## C10H12N4O (space group P2/c)
r²SCAN+rVV10 results
calculated E_g (direct): 1.87 eV